## Ti(OiPr)4 adsorbed on Si0.5Ge0.5(100)-(2×1), with one Cl on each dimer atom, not dissociated, surface concentration 0.41E14 cm-2
r2SCAN+rVV10 results
remark: one random arrangement of the alloy; at best metastable, as a reacted form is lower in r2SCAN+rVV10
deformation energy of the surface: 0.01 eV
deformation energy of the adsorbate: 0.04 eV
interaction energy of the deformed adsorbate and surface: -0.83 eV
nonlocal dispersion term of the adsorption energy: -0.55 eV

## single Ni atom adsorbed at a close-packed step of Ta(110)
transition-state theory on PBEsol results
remark: the same calculation in r2SCAN+rVV10 missed its lab check on barriers
rate per path of descending the step by a hop (25 °C): 2.2e-08 s⁻¹
rate per path of descending the step by a hop (100 °C): 0.00022 s⁻¹
rate per path of descending the step by a hop (250 °C): 8.4 s⁻¹
rate per path of descending the step by a hop (400 °C): 2900 s⁻¹

## *MoCl4 + *Si → *MoCl3 + *SiCl on MoSi2(110), tetragonal, Mo/Si-terminated
RPBE//rev-vdW-DF2 results
activation barrier from the separately adsorbed reactants: 1.12 eV

## gas-phase reaction HfCpCl3 + Si(NH2)(OSiH3)3 → Hf(NHSi(OSiH3)3)CpCl2 + HCl, second reactant: a molecular model of an amino group on oxide; surface modeled: silicon oxynitride
ωB97X-D3(BJ) results
remark: the new group bends back onto the metal, which a surface may not allow
reaction entropy at 298 K and 1 bar: -88.0 J/(mol K)
zero-point contribution to the reaction enthalpy: -7.1 kJ/mol

## gaseous TaCl5(C2H4), name: pentachloro(ethylene)tantalum
G0W0@ωB97X-D3(BJ)//ωB97X-D3(BJ) results
remark: not checked against measurements
binding energy of occupied level 13 (counted from the highest, with levels of like energy grouped): 25.5 eV
binding energy of occupied level 14 (counted from the highest, with levels of like energy grouped): 25.5 eV

## clean (1-102) face of α-phase Al2O3, etch step *OH + *OH → *O + H2O(g) (H2O forming from OH and a neighbouring OH; once the site has reacted with 2 HBr), computational cell spanning 1.22 nm² in the surface plane
transition-state theory on rev-vdW-DF2//r2SCAN+rVV10 results
remark: not checked against measurements; the initial surface may have a lower form; the products lie above the transition state
log10 of the rate constant of crossing the barrier in s⁻¹ (25 °C): -8.8
log10 of the rate constant of crossing the barrier in s⁻¹ (250 °C): 0.8
log10 of the rate constant of crossing the barrier in s⁻¹ (600 °C): 5.9

## N2H4 adsorbed on the (111) face of iridium with an existing adlayer of 1.2 EtCp/nm², 1.61 nm² of surface per periodic cell
RPBE//rev-vdW-DF2 results
remark: the same calculation in rev-vdW-DF2 missed its lab check on clean surfaces; the clean surface's cell may differ in width
change in adsorption energy from the clean surface (positive if weaker): 0.12 eV

## hexagonal La2O3 (P-3m1, #164), complex formed by an oxygen-site vacancy and strontium substituting for lanthanum (V_O–Sr_La), charge 0, spin 1/2, on the O site with 6 La at a mean 2.73 Å, about Cs symmetry, nucleus: La with 6 O at 2.30 to 2.76 Å, 3.93 Å from the atom with the most spin, mean of 2 alike
r2SCAN on HSE06 geometries results
net spin on the atom (in its Voronoi cell): 0.130 electrons